The (10-11) surface of Cu2Sb3 (R-3c) (8.4 Å film) was studied in r²SCAN, where its density of states within about 0.2 eV of the Fermi level equals 0.445 states/eV per atom.

Within HSE, the Ag4Pd3(010) surface (#71) (d_slab = 5.9 Å) (remark: doubtful: it includes the strain energy of another functional's geometry) is found to have a surface energy of 1.16 J/m².

the Ba2Ge2OY2(100) surface (#139) (d_slab = 11.6 Å) was studied in GGA-PBEsol, where its work function equals 2.84 eV.

the Nb2Ru5Ta(100) surface (#55) (d_slab = 10.8 Å) was studied in DFT-LDA, where its work function equals 4.07 eV.